Task: estimate the r²SCAN+rVV10 result for In$_{25}$Se$_{24}$ [P-31m, no. 162].
Answer: net magnetization 0.00 μB per atom

Q: What does hybrid DFT (HSE06) give for Mg$_7$TiO$_9$ [P312, no. 149]?
A: The net magnetization is 0.00 μB per atom.

Q: What does DFT (r2SCAN) give for Mn$_2$Co$_3$Pd$_7$ [P-3m1, no. 164]?
A: The net magnetization is 1.33 μB per atom.

Q: What does hybrid DFT (HSE06) give for Na$_2$Ag$_2$GaAl$_3$O$_8$ [P1, no. 1]?
A: The net magnetization is 0.00 μB per atom.

Q: What does DFT (r2SCAN) give for Ti$_6$TaV$_7$S$_{26}$ [P-3, no. 147]?
A: The net magnetization is 0.00 μB per atom.

Task: estimate the DFT (r2SCAN) result for Nd$_5$NiBi$_2$ [Pbam, no. 55] (remark: 4f moments left out; the magnetic order is undecided).
Answer: net magnetization 0.06 μB per atom

Q: What does r²SCANh give for LaAl$_2$N$_3$ [Cmc2$_1$, no. 36]?
A: The net magnetization is 0.00 μB per atom.

Q: What does r²SCAN+rVV10 give for AgAl$_3$ [P6$_3$/mmc, no. 194]?
A: The net magnetization is 0.00 μB per atom.

Task: estimate the DFT (r2SCAN) result for Ni2Cu10AgAu11 [P4/mmm].
Answer: net magnetization 0.00 μB per atom

Task: estimate the DFT (r2SCAN) result for RuIrF$_6$ [R-3, no. 148] (remark: the magnetic order is undecided).
Answer: net magnetization 0.12 μB per atom

Q: What does DFT (r2SCAN) give for LaPd5In2 [I4/mmm]?
A: The net magnetization is 0.00 μB per atom.

Task: estimate the DFT (r2SCAN) result for Pt$_5$Ga$_2$ [Ibam, no. 72].
Answer: net magnetization 0.00 μB per atom

Q: What does r²SCAN+rVV10 give for Mg$_2$SiSe$_4$ [I-4, no. 82]?
A: The net magnetization is 0.00 μB per atom.

Q: What does DFT (r2SCAN) give for MgSi$_2$O$_5$ [Pnna, no. 52]?
A: The net magnetization is 0.00 μB per atom.

Q: What does DFT (r2SCAN) give for MgAl$_4$SiAs$_6$ [I-42d, no. 122]?
A: The net magnetization is 0.00 μB per atom.

Q: What does DFT (r2SCAN) give for KTa$_2$MoSi$_6$N$_{12}$ [P-62m, no. 189]?
A: The net magnetization is 0.00 μB per atom.